## amorphous In-Zn mixed oxide with a molar In-to-Zn ratio of 1:5, In atom (bonded to 5 O at 2.06 to 2.21 Å), no defects, quench #6
r2SCAN meta-GGA results
remark: such values missed their lab check, which had only other elements; a learned potential made the glass; the sign means little, as η is near 1
¹¹⁵In quadrupolar coupling constant C_Q: 173 MHz
EFG tensor asymmetry: 0.93

## amorphous In-Ga oxide (In:Ga = 1:2), In atom (bonded to 6 O; to 5 O without the defect; 3.20 Å from the defect) at an O vacancy (charge +2; the missing O was bonded to 2 In and 1 Ga; nearest metals Ga at 2.0 Å, In at 2.1 Å, In at 2.5 Å, In at 3.0 Å and In at 3.2 Å)
HSE06 on r²SCAN geometries results
remark: such values missed their lab check, which had only other elements; a learned potential made the glass
¹¹⁵In quadrupolar coupling constant C_Q: 188 MHz

## amorphous In-Ga-Zn oxide (In:Ga:Zn = 5:1:3), In atom (bonded to 5 O; to 4 O without the defect; 3.76 Å from the defect) at an O vacancy holding one H (charge -1; as H on metal; the missing O was bonded to 4 In; nearest metals In at 1.8 Å, In at 1.9 Å, In at 2.1 Å, In at 2.8 Å and Ga at 3.7 Å)
LAK on r²SCAN geometries results
remark: such values missed their lab check, which had only other elements; a learned potential made the glass; it may ionize in a larger cell; metals trap two of the electrons, and in HSE06 such forms are almost never as stable as charge +1
¹¹⁵In quadrupolar coupling constant C_Q: 200 MHz

## amorphous In-Ga-Zn oxide (In:Ga:Zn = 2:1:3), In atom (bonded to 6 O; 2.87 Å from the defect) at an O vacancy holding two H (charge +2; as one H on metal and a hydroxyl; the missing O was bonded to 4 In; nearest metals In at 2.2 Å, In at 2.2 Å, In at 2.5 Å, Zn at 3.0 Å and In at 3.1 Å)
HSE06 on r²SCAN geometries results
remark: such values missed their lab check, which had only other elements; a learned potential made the glass; includes a lasting rearrangement of the glass
¹¹⁵In quadrupolar coupling constant C_Q: 237 MHz

## amorphous phase of In-Ga-Zn-O with 5:1:6 cation stoichiometry, In atom (bonded to 5 O; to 4 O without the defect; 2.86 Å from the defect) at an O vacancy holding two H (charge 0; as one H on metal and a hydroxyl; the missing O was bonded to 2 In and 1 Ga; nearest metals Ga at 1.9 Å, In at 2.3 Å, In at 2.5 Å, Zn at 3.2 Å and Zn at 3.8 Å)
HSE06 on r²SCAN geometries results
remark: such values missed their lab check, which had only other elements; a learned potential made the glass; it may ionize in a larger cell
¹¹⁵In quadrupolar coupling constant C_Q: 164 MHz

## amorphous In-Ga mixed oxide with a molar In-to-Ga ratio of 3:1, In atom (bonded to 5 O; 3.56 Å from the defect) at interstitial H (charge +1; as a hydroxyl; nearest metals Ga at 2.5 Å, In at 2.5 Å, Ga at 2.7 Å, In at 2.7 Å and Ga at 3.0 Å)
r2SCAN meta-GGA results
remark: such values missed their lab check, which had only other elements; a learned potential made the glass; includes a lasting rearrangement of the glass; the sign means little, as η is near 1
¹¹⁵In quadrupolar coupling constant C_Q: -192 MHz
EFG tensor asymmetry: 0.93

## amorphous In-Ga oxide (In:Ga = 2:1), In atom (bonded to 5 O; 3.85 Å from the defect) at an O vacancy (charge +2; the missing O was bonded to 2 In and 1 Ga; nearest metals Ga at 2.0 Å, In at 2.2 Å, In at 2.6 Å, In at 3.0 Å and Ga at 3.4 Å)
HSE06 on r²SCAN geometries results
remark: such values missed their lab check, which had only other elements; a learned potential made the glass
¹¹⁵In quadrupolar coupling constant C_Q: -124 MHz

## amorphous In-Zn mixed oxide with a molar In-to-Zn ratio of 2:1, In atom (neighbours O at 2.11, 2.11, 2.18, 2.19 and 2.32 Å; H at 1.97 Å; nearest metal In at 3.22 Å; 1.97 Å from the defect) at an O vacancy holding one H (charge -1; as H on metal; the missing O was bonded to 3 In; nearest metals In at 1.7 Å, In at 2.3 Å, In at 2.5 Å, In at 3.0 Å and In at 3.0 Å)
r2SCAN meta-GGA results
remark: such values missed their lab check, which had only other elements; a learned potential made the glass; the structure isn't a minimum in HSE06; it may ionize in a larger cell; metals trap two of the electrons, and in HSE06 such forms are almost never as stable as charge +1
¹¹⁵In quadrupolar coupling constant C_Q: 268 MHz
EFG tensor asymmetry: 0.15

## amorphous In-Ga-Zn oxide (In:Ga:Zn = 4:1:1), In atom (bonded to 6 O; 3.26 Å from the defect) at interstitial H (charge -1; as a hydroxyl; nearest metals Zn at 2.4 Å, In at 2.6 Å, In at 2.7 Å, In at 3.0 Å and In at 3.3 Å)
LAK on r²SCAN geometries results
remark: such values missed their lab check, which had only other elements; a learned potential made the glass; metals trap two of the electrons, and in HSE06 such forms are almost never as stable as charge +1; includes a lasting rearrangement of the glass
¹¹⁵In quadrupolar coupling constant C_Q: -228 MHz

## amorphous phase of In-Ga-Zn-O with 2:3:1 cation stoichiometry, In atom (bonded to 6 O; 3.78 Å from the defect) at an O vacancy with one H 2.9 Å away (charge -1; as H on metal; the missing O was bonded to 1 In and 2 Ga; the metals nearest to the vacant site are Ga at 1.4 Å, Ga at 1.6 Å, In at 2.2 Å, Ga at 2.8 Å and Ga at 3.5 Å)
LAK on r²SCAN geometries results
remark: such values missed their lab check, which had only other elements; a learned potential made the glass; metals trap two of the electrons, and in HSE06 such forms are almost never as stable as charge +1
¹¹⁵In quadrupolar coupling constant C_Q: -220 MHz

## amorphous phase of In-Ga-Zn-O with 3:2:1 cation stoichiometry, In atom (bonded to 6 O; 3.11 Å from the defect) at an O vacancy (charge +2; the missing O was bonded to 2 In and 1 Ga; nearest metals Ga at 2.3 Å, In at 2.5 Å, In at 2.6 Å, Zn at 2.9 Å and In at 3.1 Å)
r2SCAN meta-GGA results
remark: such values missed their lab check, which had only other elements; a learned potential made the glass
¹¹⁵In quadrupolar coupling constant C_Q: -357 MHz
EFG tensor asymmetry: 0.53

## amorphous phase of In-Ga-Zn-O with 1:4:1 cation stoichiometry, In atom (with a share of the trapped electrons; neighbours O at 2.08, 2.11, 2.26 and 2.34 Å; nearest metal Ga at 2.62 Å; 5.64 Å from the defect) at interstitial H (charge -1; as a hydroxyl; nearest metals Zn at 2.4 Å, Ga at 2.4 Å, Ga at 2.4 Å, Ga at 2.5 Å and Ga at 2.7 Å)
LAK on r²SCAN geometries results
remark: such values missed their lab check, which had only other elements; a learned potential made the glass; metals trap two of the electrons, and in HSE06 such forms are almost never as stable as charge +1; includes a lasting rearrangement of the glass
¹¹⁵In quadrupolar coupling constant C_Q: -324 MHz
EFG tensor asymmetry: 0.76

## amorphous In-Zn mixed oxide with a molar In-to-Zn ratio of 5:1, In atom (bonded to 5 O at 2.07 to 2.33 Å), no defects, quench #7
HSE06 on r²SCAN geometries results
remark: such values missed their lab check, which had only other elements; a learned potential made the glass
¹¹⁵In quadrupolar coupling constant C_Q: 173 MHz

## amorphous InGaZnO4, In atom (bonded to 6 O; to 5 O without the defect; 3.49 Å from the defect) at an O vacancy with one H 2.7 Å away (charge -1; as H on metal; the missing O was bonded to 1 In and 2 Zn; the metals nearest to the vacant site are Zn at 1.2 Å, Zn at 1.8 Å, In at 2.3 Å, Ga at 2.9 Å and Ga at 2.9 Å)
LAK on r²SCAN geometries results
remark: such values missed their lab check, which had only other elements; a learned potential made the glass; metals trap two of the electrons, and in HSE06 such forms are almost never as stable as charge +1
¹¹⁵In quadrupolar coupling constant C_Q: -319 MHz

## amorphous In-Ga mixed oxide with a molar In-to-Ga ratio of 1:5, In atom (bonded to 5 O; 3.13 Å from the defect) at interstitial H (charge +1; as a hydroxyl; nearest metals Ga at 2.3 Å, Ga at 2.5 Å, Ga at 2.7 Å, In at 2.9 Å and In at 3.1 Å)
LAK on r²SCAN geometries results
remark: such values missed their lab check, which had only other elements; a learned potential made the glass
¹¹⁵In quadrupolar coupling constant C_Q: 280 MHz

## amorphous In-Ga-Zn oxide (In:Ga:Zn = 2:1:1), In atom (bonded to 5 O at 2.07 to 2.22 Å), defect-free, quenched sample 8
HSE06 on r²SCAN geometries results
remark: such values missed their lab check, which had only other elements; a learned potential made the glass
¹¹⁵In quadrupolar coupling constant C_Q: 177 MHz